DFT results

formula & symmetry & system & method & remark & result \\
\hline
Bi3ScO6 & R-3 & - & HSE06 & - & calculated E$_g$ 3.6 eV \\
GaAlTe3 & Cc & (021) surface & r²SCAN & - & surface formation energy 0.4 J m⁻² \\
FeVTe2 & P3m1 & - & r2SCAN+rVV10 & the magnetic order is undecided & maximum local magnetic moment 3.07 Bohr magnetons; magnetization 0.00 T; Fermi-level spin polarization magnitude 0.00 % \\
orthorhombic Y$_2$TiO$_5$ & No. 62 & neutral Y monovacancy (VY) & r²SCAN & - & vacancy-induced change in total magnetic moment 1 Bohr magnetons \\
Ba3Bi2MgO9 & P-3m1 & - & r2SCAN+rVV10 & - & volume per atom 15 Å3/atom \\
Ni-Zn compound Ni$_3$Zn$_4$ & No. 176 & (0001) slab, slab: large & RPBE & relaxed again to a volume 8% larger than its try's & energy of chlorine adsorption with the revised Perdew–Burke–Ernzerhof (RPBE) functional -1.10 eV; E$_{ads}$ of OH (RPBE) 0.09 eV; RPBE adsorption energy of Cl relative to that of OH -1.194 eV \\
NaTaN2 & I-42d & - & HSE06 & - & calculated minimum direct band gap 3.87 eV \\
ordered Mg$_{1.5}$Hg$_{0.5}$Ag & No. 164 & - & r2SCAN+rVV10 & - & weighted surface energy γ̄ (Wulff shape) 1.014 J m⁻²; ECS flatness 1.02; particle elongation (Gibbs–Wulff construction) 1; sphericity of the Wulff shape 0.94; formation energy ΔE$_f$ for a 5 nm crystallite -0.065 eV per atom \\
Ag$_4$ZnGe$_2$S$_7$ & No. 9 & - & HSE06 & - & calculated minimum direct band gap 1.99 eV; calculated band gap including spin-orbit coupling 1.90 eV; density 4.63 g cm⁻³; energy relative to the most stable decomposition products 7 meV per atom \\
VOBr & No. 59 & - & r2SCAN+U+rVV10 & - & maximum local magnetic moment 1.52 Bohr magnetons; magnetization 0.00 T; lowest energy among non-FM spin configurations, referenced to FM -9 meV per magnetic atom \\
As$_{16}$S$_{17}$ & No. 3 & - & r2SCAN+rVV10 & - & net magnetic moment μ 0.0 Bohr magnetons per atom \\
Sr$_2$GeO$_4$ & No. 14 & - & HSE06 & - & calculated minimum direct band gap 5.52 eV \\
calcium cadmium zinc telluride (CaCd$_2$ZnTe$_4$) & No. 82 & - & r2SCAN+rVV10, with faces that a learned potential relaxed and DFT didn't & - & formation energy of a 5 nm nanoparticle from MLIP-relaxed slabs (no DFT relaxation) -0.639 eV per atom \\
SrZr(BO$_3$)$_2$ & No. 148 & - & HSE06 & - & calculated minimum direct band gap 6.53 eV; density 4.01 g cm⁻³; energy relative to the most stable decomposition products -5 meV per atom \\
Co-Pt compound Co$_3$Pt$_7$ & No. 123 & - & r2SCAN+rVV10 & - & weighted surface energy γ̄ (Wulff shape) 2.258 J m⁻²; ECS flatness 1.16; particle elongation (Gibbs–Wulff construction) 1; sphericity of the Wulff shape 0.92; formation energy ΔE$_f$ for a 5 nm crystallite 0.123 eV per atom \\
sodium uranium titanium oxide (Na$_2$UTiO$_6$) & No. 14 & (100) slab & r²SCAN & - & surface formation energy 0.9 J m⁻² \\
La-Co-Ga compound La$_3$Co$_2$Ga$_3$ & No. 12 & (001) slab, no spin & r²SCAN & - & surface formation energy 0.9 J m⁻² \\
silver magnesium tin sulfide (Ag$_2$MgSnS$_4$) & No. 121 & - & r2SCAN+rVV10 & - & calculated E$_g$ 0.9 eV \\
Zr2NiAl3 & R-3m & (01-15) surface & r2SCAN+rVV10 & - & surface formation energy 2.2 J m⁻² \\
lutetium cobalt nickel boride (LuCo$_3$NiB) & No. 191 & - & r2SCAN+rVV10 & - & bulk modulus 184 GPa \\
ordered Mg$_{0.5}$Zn$_{0.5}$Se$_{0.5}$S$_{0.5}$ & No. 33 & - & HSE06 & - & calculated E$_g$ 3.5 eV \\
α-BiNbO$_4$ & - & - & a fit to the RPA's screening (on r2SCAN's bands) & - & range-separation parameter μ 1.35 Å⁻¹ \\
La-Mg-Pd compound LaMg$_5$Pd$_2$ & No. 71 & - & MS2 & - & net magnetic moment μ 0.0 Bohr magnetons per atom \\
ordered KMg$_{0.5}$Zn$_{0.5}$F$_3$ & No. 225 & - & r²SCAN & - & elastic shear modulus 45 GPa; elastic modulus (E) 113 GPa \\